Calculated properties

[DFT-PBE] triclinic Sr5P3O12 (space group P-1): ΔEf = -2.30 eV per atom